one B atom on free-standing monolayer h-BN with a 21.8° tilt boundary of pentagons and heptagons, with B-B bonds (the relaxed defect's two sides differ, and one is called the upper, where it lands from below) was studied in HSE06-D3(BJ) on r2SCAN+rVV10 geometries (remark: bonds of the sheet break open), where its net spin moment equals 1 μB.